Computed values

When a Zn atom (bonded to 4 O at 1.86 to 2.04 Å) in amorphous ternary oxide containing indium and zinc in a mole ratio of 1 to 5 (defect-free, quenched sample 5) is calculated with r²SCAN with semicore states (remark: such values missed their lab check; a learned potential made the glass), the nuclear quadrupole coupling constant C_Q of ⁶⁷Zn is -26.3 MHz.